| Compound | Case | Theory | Remark | Result |
|---|---|---|---|---|
| aqueous conversion of [Ge(H3SiO4)(H2O)3]⁺ (seesaw, singlet, ligand bound by 1 O, protonated at O ×3) to [Ge(H3SiO4)(H2O)2]⁺ (trigonal pyramidal, singlet, ligand bound by 1 O, protonated at O ×3) | balanced by liquid water; ligand, in any protonation state: silicate | ωB97M-V/SMD//B3LYP-D4 with no outer waters | not checked against measurements | change in standard Gibbs free energy at 25 °C -5.4 kJ mol⁻¹ |
| cleavage of the Si–N bond of the silicon nitride cluster model SiF$_3$-NHSiH$_3$ by H$_3$PO$_4$ in aqueous solution | 6 further explicit waters, etchant at 1 mol/L, an alternative to the lowest path found, associative path | r2SCAN-D4/SMD//B3LYP-D4 | this method missed its lab check; rough, as a constrained structure stands in for a saddle; ωB97M-V's Si-N barriers are far below those from measured etch rates | ΔG‡(25 °C, largest rise from reactants or any earlier minimum) 42.2 kJ mol⁻¹ |
| Mg_4 cluster on the clean TaC(100) surface | lowest form found, unreacted with the surface | RPBE | the same calculation in r2SCAN+rVV10 missed its lab check | average adatom–adatom binding energy per atom of the cluster, isolated-adatom reference (positive = attractive) 0.57 eV; reaction energy for cluster(N) → cluster(N−1) + isolated adatom, all adsorbed 0.89 eV; formation energy per atom relative to the bulk metal 0.10 eV; binding energy per atom relative to free atoms (positive = bound) 1.23 eV; fragmentation energy, N → 2 + 2 atoms, both fragments adsorbed 1.01 eV |
| GaN(10$\bar{1}$0) passivated with a single OH on every outermost Ga and a single H on every outermost N | etch step *NH + HI(g) → I (on 1 Ga) + *NH-H (HI splitting its H-I bond), 0.99 nm² cell | r2SCAN+rVV10 | - | slab HOMO energy vs. vacuum before the reaction step -6.52 eV; vacuum-aligned LUMO level of the starting slab -3.64 eV; highest occupied eigenvalue of the reacted slab, referenced to the vacuum level, with no gas-phase products present -6.65 eV; lowest unoccupied orbital energy ε$_{LUMO}$ of the slab relative to E$_{vac}$ (post-step, any volatile product removed) -4.03 eV |
| amorphous In-Zn-O with In:Zn = 1:1 | O atom (bonded to 2 In and 2 Zn; 3.71 Å from the defect) at interstitial H (charge +1; as a hydroxyl; nearest metals In at 2.4 Å, Zn at 2.4 Å, In at 2.7 Å, Zn at 2.7 Å and In at 2.7 Å) | LAK on r2SCAN geometries | such values missed their lab check; a learned potential made the glass | nuclear quadrupole coupling constant C_Q of ¹⁷O -3.45 MHz |
| gaseous SbEtCl2 | name: dichloro(ethyl)antimony | G0W0@ωB97X-D3(BJ)//ωB97X-D3(BJ) | not checked against measurements | negative of the energy of occupied level 2 relative to vacuum, counted from the highest, degenerate levels grouped 11.4 eV; negative of the energy of occupied level 3 relative to vacuum, counted from the highest, degenerate levels grouped 11.6 eV; negative of the energy of occupied level 4 relative to vacuum, counted from the highest, degenerate levels grouped 12.2 eV; negative of the energy of occupied level 5 relative to vacuum, counted from the highest, degenerate levels grouped 12.6 eV; negative of the energy of occupied level 6 relative to vacuum, counted from the highest, degenerate levels grouped 13.0 eV; negative of the energy of occupied level 7 relative to vacuum, counted from the highest, degenerate levels grouped 13.5 eV |
| splitting of surface-bound MoNBr$_3$ into surface-bound MoNBr$_2$ and one bromine adatom on the (001) face of beta-Mo$_2$N terminated by molybdenum and nitrogen | - | RPBE//rev-vdW-DF2 | - | transition-state energy relative to the adsorbed reactant 0.05 eV |
| bixbyite In$_2$O$_3$ | N–vacancy complex (N$_{O}$–V$_{In}$), charge +1, spin 1/2, on the In site with 6 O at a mean 2.19 Å, about C1 symmetry, nucleus: In with 6 O at 2.14 to 2.25 Å, 3.0 Å from the atom with the most spin | DD-PBE0 on HSE06 geometries | this charge is never the stable one | e²Qq/h of ¹¹⁵In 152 MHz; integrated spin magnetization in the atom's Voronoi volume 0.009 electrons |
| bare Mo(110) | ordered monolayer of the carboxylic acid C12H22O2 (R-COOH → RCOO* + ½ H2, R = undec-10-enyl), 4.77 molecules per nm², 1 per cell | rev-vdW-DF2 | this kind of calculation missed its lab check; such changes were mostly too negative; a carboxylate has bent over, and binds through its carbon too | change in work function after coating (Δφ) -0.54 eV |
| the reaction CH3CH2CH2CH3* → CH3CH2CH2CH2* + H* on Si/Ti-terminated C54-TiSi2(131) (axes a < b < c) | - | r2SCAN+rVV10//rev-vdW-DF2 | the same calculation in rev-vdW-DF2 missed its lab check; the barrier may be too low, as DFT didn't follow the whole path | transition-state energy relative to the adsorbed reactant 0.90 eV; transition-state energy relative to the gas-phase reactant 0.05 eV |
| α-cristobalite SiO2(101) with 4.9 single silanols per nm² | band of the Si-O stretch of OH bonded to Si (mixed with the motion of the slab's own bonds; 2 modes per cell) at the reacting site after the step O-HfI3* + H2O → O-HfI2(OH)* + HI (earlier: HfI4 binds at O-H and loses I as HI), 1.6 nm² cell | r2SCAN+rVV10 | not checked against measurements; the product may have lower forms | infrared intensity per cell for polarization perpendicular to the surface 14 km/mol |
| the gas-phase silylation RhCl3 + SiH2Cl2 → Rh(SiHCl2)Cl2 + HCl | - | CCSD(T)//ωB97X-D3(BJ) | not checked against measurements; a ground state's spin is unsure | ΔH of reaction at 298 K -94.0 kJ mol⁻¹ |
| wurtzite AlN alloyed with Zn and Hf at 16.7% and 16.7% of the cation sites, respectively | (0001) film at 0% biaxial strain, one quasi-random Al32Zn8Hf8N48 cell, uniform polarization reversal through the layered hexagonal structure | r²SCAN | not checked against measurements | transition-state energy for polarization switching, relative to the initial polar state 322.2 meV per formula unit; E$_{reversed}$ − E$_{initial}$ (dopants fixed in place) -7.9 meV per formula unit; half the switched polarization along c 120.6 μC/cm2 |
| GaAs | Ir dopant on a Ga site, charge +1, spin 1/2, about C3v symmetry, nucleus: As with 1 Ir at 2.40 Å and 3 Ga at 2.48 Å, 2.4 Å from the atom with the most spin | HSE | sensitive to the k-mesh; rough, as it's sensitive to the k-mesh; the isotropic part lacks core polarization; in a test radical the isotropic part was over 25% off the all-electron value | ⁷⁵As isotropic hfcc 184 MHz; ⁷⁵As anisotropic hyperfine constant b (A∥ = a + 2b) 49.2 MHz |
| protolytic elimination of C2H6 from Al(C2H5)Cl2 + HCl to form AlCl3 in the gas phase | - | ωB97M-V//ωB97X-D3(BJ) | - | Eckart tunnelling correction κ for the highest-energy TS at 100 °C 1.5; Eckart tunnelling correction κ for the highest-energy TS at 200 °C 1.3; Eckart tunnelling correction κ for the highest-energy TS at 300 °C 1.2; Eckart tunnelling correction κ for the highest-energy TS at 400 °C 1.1 |
| F-terminated Si(100)-(2×1) (one F per dimer atom) | C atom (in CF2; bonded to 2 F, and to 2 Si of the surface) of reacted CF2 (inserted into a surface Si-Si bond), coverage 0.85 per nm² | r2SCAN ΔSCF on r2SCAN+rVV10 geometries | not checked against measurements; other products may be lower | carbon 1s core-electron binding energy shift (ΔCEBE) from C bonded to 2 F in gaseous CF$_2$ -4.59 eV; initial-state contribution to the C 1s core-level shift relative to C bonded to 2 F in gas-phase CF$_2$ -0.24 eV; C 1s BE shift due to final-state effects, referenced to C with 2 bonded F neighbors in CF$_2$ vapor -4.35 eV |